## Ga7TcSi8O28 [P1]
DFT-HSE06 results
calculated VBM–CBM gap: 2.7 eV

## magnesium pyroarsenate (Mg$_2$As$_2$O$_7$) [P2$_1$/c, no. 14]
an optimally tuned hybrid with spin-orbit coupling results
calculated VBM–CBM gap: 7.1 eV

## TlNd4Te3 [I4/mmm]
r2SCAN+rVV10 results
remark: 4f levels left out
calculated VBM–CBM gap: 0.0 eV

## Zr$_3$GaN [Cmcm, no. 63]
DFT-HSE06 results
calculated VBM–CBM gap: 0.0 eV

## Sr$_4$Al$_2$Sb$_2$Se$_3$ [R-3m, no. 166]
DFT-HSE06 results
calculated VBM–CBM gap: 1.1 eV

## rhombohedral tungsten disulfide
vdW-DF-cx results
calculated VBM–CBM gap: 1.0 eV
experimental value: optical gap = 2.07 eV (3R)

## Be8BPO6N4 [P21]
DFT-HSE06 results
calculated VBM–CBM gap: 6.9 eV

## Y$_4$HfN$_5$ [I4, no. 79]
DFT-r2SCAN results
calculated VBM–CBM gap: 0.0 eV

## Nd$_2$CoO$_4$ [I4/mmm, no. 139]
DFT-HSE06 results
remark: 4f levels left out
calculated VBM–CBM gap: 3.4 eV

## ThAgAsO [P4/nmm, no. 129]
r2SCANh results
calculated VBM–CBM gap: 0.6 eV

## Ho2ScHfRe4Os4 [P3m1]
DFT-r2SCAN results
remark: 4f levels left out
calculated VBM–CBM gap: 0.0 eV

## Cs3Li2MgPSeS [P4/nmm]
DFT-HSE06 results
calculated VBM–CBM gap: 2.1 eV